Formula & Symmetry & Method & Remark & E$_{mix}$ (ref. Ge$_2$SiN$_4$ and Ge$_2$SnN$_4$, both Cc) [meV atom⁻¹] \\
\hline
Ge$_4$SnSiN$_8$ & P1 & DFT (LDA) & doubtful: it includes the strain energy of another functional's geometry & 4.365 \\